Within scalar-relativistic CCSD(T), a two-atom system of uncharged H and Fe in free space (ΔE = E_pair − ΣE_atom, lowest electronic state identified) (remark: not checked against measurements) is found to have a V(r = 0.6 Å) of 33.48 eV, a V(r = 0.7 Å) of 18.92 eV, a V(r = 0.8 Å) of 10.65 eV, a V(r = 0.9 Å) of 5.655 eV and a V(r = 1 Å) of 2.610 eV. The reaction [C6H5N]H* + Ta(NMe2)5 → [C6H5N]Ta(NMe2)4* + HNMe2 (Ta(NMe2)5 = pentakis(dimethylamido)tantalum) at a full inhibitor layer of aniline (bound by aniline → C6H6N* + ½ H2; 2.0 per nm²) on bare W(110) (1.48 nm² cell) was studied in r²SCAN+rVV10 (remark: not checked against measurements; an unconfirmed saddle), where its ΔETS (vs. separated reactants) equals -0.31 eV and its transition-state energy relative to the adsorbed state equals 0.83 eV.